DFT results

[r²SCAN on HSE06 geometries] β-Ga2O3 in C2/m, No. 12, Rh incorporated on the Ga sublattice (Rh_Ga), charge +1, spin 1/2, on the Ga site with 6 O at a mean 2.00 Å, about Cs symmetry, nucleus: Rh with 6 O at 1.93 to 2.03 Å, part of the defect and with the most spin: net unpaired spin inside the atomic Voronoi polyhedron = 0.630 electrons